Simulation summary

PBEsol predicts that HfSiC2 (P6_3mc) has an E_f of -0.03 eV/atom.
PET-OMAD-S (machine-learned potential) predicts that HfTi3Si4 (Pm) has an E_f of -0.85 eV/atom.
PBEsol gives Ge2ZrHfO6 (Pmm2) an E_f of -2.33 eV/atom.
r²SCAN+D4 gives RbCaBr2I (Pmma) an E_f of -2.22 eV/atom.